Simulation summary

Crystal & System & Functional & Remark & Result \\
\hline
Ge & vacancy–gallium defect pair (VGe–GaGe), at the measured lattice, charge 0, spin 1/2, about Cs symmetry, nucleus: Ge with 4 Ge at 2.45 to 2.46 Å, 4.15 Å from the atom with the most spin, mean of 2 alike & PBEsol on HSE06 geometries & sensitive to the k-mesh; rough, as it's sensitive to the k-mesh; the isotropic part lacks core polarization & isotropic component of the germanium-73 hyperfine tensor -9.70 MHz; ⁷³Ge dipolar hyperfine constant T (A∥ = a$_{iso}$ + 2T) -1.03 MHz \\
elementary step Al(N(CH$_{3}$)$_{2}$)3Cl(ads) → Al(N(CH$_{3}$)$_{2}$)2Cl(ads) + N(CH$_{3}$)$_{2}$(ads) on ZrAl$_{3}$(110) (D0₂₃ structure, Al termination) & - & r2SCAN+rVV10//rev-vdW-DF2 & the same calculation in rev-vdW-DF2 missed its lab check & barrier height from the adsorbed reactant to the transition state 0.41 eV \\